Simulation summary

Within r2SCAN+rVV10, tetragonal As32 Cd8 Ge8 In15 Pd1 (I$\bar{4}$) is found to have a D$_{calc}$ of 5.62 g cm⁻³, an energy relative to the most stable decomposition products of 37 meV atom⁻¹, a cohesion energy of 3.11 eV per atom and a Fermi-level density of states of 0.06 per eV per atom.

An interstitial He atom in trigonal Al1 Cu1 Ni1 (P$\bar{3}$m1) was studied in r2SCAN, where its V(host + one He atom) − V(host) equals 10.7 Å^3 and its change in total cell magnetisation on addition of one helium atom equals 0.00 μB.

Interstitial H in Ti2V2C3 (C2/m) was studied in r2SCAN, where its H binding energy (one added atom) equals 0.49 eV, its V(host + one H atom) − V(host) equals 0.1 Å^3 and its change in total cell magnetisation on addition of one hydrogen atom equals 0.00 μB.

Within HSEsol, triclinic Br24 Cl12 Cs12 Cu1 Pb11 (P$\bar{1}$) is found to have a volume of 35.8 Å³ per atom.

Within r2SCAN, bcc hafnium metal is found to have a net spin moment of 0.00 Bohr magnetons per atom.

Within r2SCAN, triclinic Na1 O6 Si2 Tb1 (P$\bar{1}$) is found to have a G of 46 GPa and a tensile modulus of 115 GPa.

tetragonal Au1 Cu1 Hg1 Sn1 Te4 (I$\bar{4}$) was studied in r2SCAN+rVV10, where its D$_{calc}$ equals 7.27 g cm⁻³, its energy relative to the most stable decomposition products equals 38 meV atom⁻¹, its cohesion energy equals 2.89 eV per atom and its Fermi-level density of states equals 0.05 per eV per atom.

Within r2SCAN, tetragonal Bi5 La8 Sn1 (I$\bar{4}$) is found to have a volume of 34.7 Å³ per atom.

Within r2SCAN, the (331) surface of TiMnFe4 (F-43m) is found to have a surface energy γ of 2.47 J/m^2.

An interstitial Cl atom in hexagonal C3 Ga1 Ti2 Zr2 (P6$_{3}$/mmc) was studied in r2SCAN (remark: with one Ga atom pushed out of its site), where its V(host + one Cl atom) − V(host) equals 10.8 Å^3.

A dilute solid solution of tungsten in monoclinic C2 Hf2 Nb1 (C2/c) was studied in r2SCAN, where its dilute heat of solution of W equals 0.82 eV, its enthalpy of solution of W at saturation equals 0.94 eV and its change in supercell volume due to one W atom equals -2.9 Å^3.

the (100) monoclinic Mo4 O15 Y2 surface (P2$_{1}$/c) (slab: large) was studied in r2SCAN, where its *H$_{2}$O adsorption energy ΔE from r2SCAN equals -0.87 eV.

Within r2SCAN, the (101) tetragonal Si4 Ta1 W1 surface (P4/mmm) is found to have an E$_{vac}$ − E$_{F}$ of 5.04 eV.

Within r2SCAN+rVV10, rhombohedral Ag1 Pd8 Se15 (R3) is found to have an incompressibility of 97 GPa.

Within r2SCAN, tetragonal Ba1 Ge3 Mg4 (P4/mmm) is found to have a net spin moment of 0.00 Bohr magnetons per atom.

Within r2SCAN, orthorhombic Hf1 La2 Se5 (Pnma) is found to have an E$_{form}$ of -2.05 eV per atom.